Formula; Symmetry; System; Theory; Remark; Result
TiMnRhSn; F-43m, #216; -; HSEsol; -; lowest optical phonon at the zone centre (negative if imaginary) 224.2 cm⁻¹
V₂NAs; P6₃/mmc, #194; -; DFT-HSE06; -; lowest optical phonon at the zone centre (negative if imaginary) 115.1 cm⁻¹
Nb₂Cr₃Mo; R-3m, #166; under biaxial strain of -1% in the (0001) plane; DFT-HSE06; -; lowest optical phonon at the zone centre (negative if imaginary) 162.6 cm⁻¹
K3HCl2; P-3m1; on the lattice of Rb3HCl2; GAM; -; "lowest optical phonon at the zone centre (negative if imaginary) 45.91 cm⁻¹; mean electronic relative permittivity 2.272; long-wavelength refractive index (mean over directions) 1.507; birefringence (extraordinary less ordinary index) -0.005"
D019 MoIr₃; -; under biaxial strain of +1.5% in the (0001) plane; DFT-r2SCAN; -; lowest optical phonon at the zone centre (negative if imaginary) 93.44 cm⁻¹
CdHfN2; R-3m; -; DFT-PBEsol; -; "lowest optical phonon at the zone centre (negative if imaginary) 64.40 cm⁻¹; mean electronic relative permittivity 9.483; long-wavelength refractive index (mean over directions) 3.079; birefringence (extraordinary less ordinary index) -0.213"
Mg6InSn; P4/mmm; -; HSE03; -; lowest optical phonon at the zone centre (negative if imaginary) 68.33 cm⁻¹
SnCdS2; R-3m; on the lattice of SnHgS2; DFT (LDA); doubtful: it relaxed to a cell whose proportions differ from the given one's by over 8%; lowest optical phonon at the zone centre (negative if imaginary) 20.12 cm⁻¹
Mo₂GeSn; R-3m, #166; -; DFT-HSE06; -; lowest optical phonon at the zone centre (negative if imaginary) -61.98 cm⁻¹
spinel ZnGa2O4; Fd-3m; -1.5% uniaxial strain along [110]; GFN1-xTB (tight binding); -; lowest optical phonon at the zone centre (negative if imaginary) 63.80 cm⁻¹
BaPtSn₃; I4mm, #107; -; DFT-r2SCAN; -; lowest optical phonon at the zone centre (negative if imaginary) 63.79 cm⁻¹
Zr₄CN₃; Pmmm, #47; -; DFT-HSE06; -; lowest optical phonon at the zone centre (negative if imaginary) 143.4 cm⁻¹